Calculations on orthorhombic BaSi3P4S (#24) with r2SCAN+rVV10 yield an energy of formation of -0.56 eV/atom.

Calculations on LaTh2PS4 (Pmc21) with r2SCAN yield a density of 6.44 g/cm³, an energy above competing phases of 146 meV/atom and a cohesive energy of 5.98 eV/atom.

With r2SCAN+rVV10, we obtain for CsSnI3 (C2/m) an energy of formation of -1.03 eV/atom.

With r2SCAN, we obtain for Gd6PdGa3 (Immm) a largest atomic moment of 7.41 μB, a magnetisation of 2.16 T, a size of the spin polarisation at Fermi level of 14 % and a lead of parallel spins over the best other order of 18 meV per magnetic atom.

With r2SCAN, we obtain for rhombohedral Cs5AuSn4 (#148) (spin polarization neglected) a volume of 52.3 Å³/atom.

Calculations on tetragonal KRhZn4 (#123) with r2SCAN yield an energy of formation of 0.01 eV/atom.

With r2SCAN+U, we obtain for rhombohedral NiCoF6 (#148) a volume of 10.9 Å³/atom.

Calculations on TaCo2PH (Cmcm) with r2SCAN yield a shear modulus of 97.4 GPa and a Young's modulus of 260 GPa.